Computed values

r2SCAN run on a-GaZnO (Ga:Zn = 5:1), O atom (bonded to 2 Ga and 1 Zn at 1.83 to 2.02 Å), quenched structure 8, no defects (remark: such values missed their lab check; a learned potential made the glass) finished: NQCC C_Q for ¹⁷O = 5.46 MHz, asymmetry parameter η of the electric field gradient tensor = 0.41
r2SCAN run on a-InGaO (In:Ga = 3:1), O atom (bonded to 4 In at 2.10 to 2.28 Å), quenched structure 6, no defects (remark: such values missed their lab check; a learned potential made the glass) finished: NQCC C_Q for ¹⁷O = 2.73 MHz, asymmetry parameter η of the electric field gradient tensor = 0.71